First-principles data

According to DFT (r2SCAN), SnTl3Rb3O8 (space group No. 166) has an effective mass of electrons in the (001) plane of 0.30 m_e and an electron mass parallel to the c-axis of 0.45 m_e.
At the DFT (r2SCAN) level, Hf8C3N2 (space group No. 12) (remark: metallic, and in good metals electrons carry most of the heat) shows an electron thermal conductivity ke at room temperature (WF law) of 18 W/m·K, a bulk-to-shear modulus ratio of 1.73, a longitudinal sound velocity vL of 5.02 km/s, a shear-wave speed cs of 2.87 km/s, an average sound velocity of 3.19 km/s, a Debye temperature of 387 K and an amorphous limit of the lattice thermal conductivity of 0.99 W/m·K.